* orthorhombic Ca2 Mg1 Rh2 (Immm): PET-OMat-S (machine-learned potential) lowest optical-branch frequency at the BZ center (negative for an imaginary mode) 71.67 1/cm
* Y2FeCo3 (R-3m): PET-OMat-S (machine-learned potential) lowest optical-branch frequency at the BZ center (negative for an imaginary mode) 109.6 1/cm